Computed values

formula  theory  Ti-Cl bond length within the adsorbate [Å]  Ti-N bond length within the adsorbate [Å]
Ti(NH2)CpCl adsorbed on N/Ti-terminated TiN(100)  rev-vdW-DF2  2.37  2.06